Computed values

zinc-blende GaAs [F-43m], temperature: 300 by DFT-PBEsol => lattice thermal conductivity in its best direction at 300 K by the Boltzmann equation in PBEsol 38.04 W/(m K), mean lattice thermal conductivity with one isotope of each element at 300 K by the Boltzmann equation in PBEsol 38.73 W/(m K), share of the heat-carrying phonons' scattering that is by four-phonon collisions at 300 K by the Boltzmann equation in PBEsol 12.0 %, free path beyond which half of the heat is carried at 300 K by the Boltzmann equation in PBEsol 246.4 nm, lattice thermal conductivity along a at 300 K by the Boltzmann equation in PBEsol 38.04 W/(m K), lattice thermal conductivity along b at 300 K by the Boltzmann equation in PBEsol 38.04 W/(m K); vs measured: thermal conductivity 0.46 W/(cm K) (high resistivity)
SrBiVO5 [P-1], (010) surface by DFT-r2SCAN => surface energy 0.60 J/m2
B31 nickel monosilicide(011) slab, spin-unpolarized by DFT-r2SCAN => surface energy 1.73 J/m2
Sr2ZnSi2O7 [P-421m] by DFT-r2SCAN => electronic permittivity by r2SCAN 2.83
Pd1 Ru1 Sr4 [C2/c, No. 15], start: r²SCAN by G0W0@r2SCAN => lifetime of electrons at 2 eV by G0W0 3.9 fs, inelastic mean free path of electrons at 2 eV by G0W0 0.8 nm, lifetime of holes at 2 eV by G0W0 3.4 fs, inelastic mean free path of holes at 2 eV by G0W0 0.4 nm, inelastic mean free path of electrons at 5 eV by G0W0 0.2 nm
Sn2TeS [P21/m] by DFT-r2SCAN => volume 29.1 Å³/atom
Ba1 Co2 N2 [I4/mcm, No. 140] by r2SCAN+rVV10 => volume 16.2 Å³/atom
Co6 Fe5 Si1 [Immm, No. 71] by DFT-r2SCAN => bulk modulus 204 GPa